With r²SCAN, we obtain for decohesion at a (100) layer of rhenium atoms substituting for molybdenum in Mo (space group Im-3m) (rhenium sheet concentration 2.52/nm², equivalent to 1 in every 4 primitive planar cells, neutral supercell, split at an interlayer distance of 1.58 Å) (remark: r2SCAN probably overstates the clean faces' magnetism) an unrelaxed separation energy at an opening displacement of 0.25 Å of 0.416 J/m^2, an unrelaxed separation energy at an opening displacement of 0.45 Å of 1.147 J/m^2, an unrelaxed separation energy at an opening displacement of 0.65 Å of 2.000 J/m^2, an unrelaxed separation energy at an opening displacement of 0.9 Å of 3.073 J/m^2, an unrelaxed separation energy at an opening displacement of 1.4 Å of 4.855 J/m^2 and an unrelaxed separation energy at an opening displacement of 2.2 Å of 6.497 J/m^2.
With r²SCAN, we obtain for cleavage through a sheet of Ag on Cu sites in the (111) plane of Cu (space group Fm-3m) (9.04 Ag per nm² or 1 per 2 primitive cells of the plane, neutral cell, cut between atomic planes 2.06 Å apart) a decohesion energy for complete rigid separation of 2.564 J/m^2.
With r²SCAN, we obtain for cleavage along the (001) plane of NbAs (space group I4_1md) (NbAs prototype, cleavage through the 1.97 Å interlayer gap, complementary Nb and As terminations) (remark: r2SCAN probably overstates the clean faces' magnetism) an unrelaxed separation energy at an opening displacement of 1.4 Å of 3.075 J/m^2, an unrelaxed separation energy at an opening displacement of 1.9 Å of 3.610 J/m^2, an unrelaxed separation energy at an opening displacement of 2.6 Å of 3.931 J/m^2, an unrelaxed separation energy at an opening displacement of 3.6 Å of 4.071 J/m^2 and a decohesion energy for complete rigid separation of 4.143 J/m^2.
With r²SCAN, we obtain for cleavage through a sheet of Au on Rh sites in the (111) plane of Rh (space group Fm-3m) (4.0 Au per nm² or 1 per 4 primitive cells of the plane, neutral cell, cut between atomic planes 2.19 Å apart) (remark: r2SCAN probably overstates the clean faces' magnetism) a decohesion energy for complete rigid separation of 3.955 J/m^2.
Calculations on cleavage along the (001) plane of ZrO2 (space group P4_2/nmc) (tetragonal polymorph, symmetric O termination, cut between layers 0.56 Å apart) with r²SCAN yield an unrelaxed separation energy at an opening displacement of 0.15 Å of 0.124 J/m^2, an unrelaxed separation energy at an opening displacement of 0.3 Å of 0.415 J/m^2, an unrelaxed separation energy at an opening displacement of 0.45 Å of 0.773 J/m^2, an unrelaxed separation energy at an opening displacement of 0.6 Å of 1.138 J/m^2, an unrelaxed separation energy at an opening displacement of 0.8 Å of 1.580 J/m^2 and an unrelaxed separation energy at an opening displacement of 1.05 Å of 2.022 J/m^2.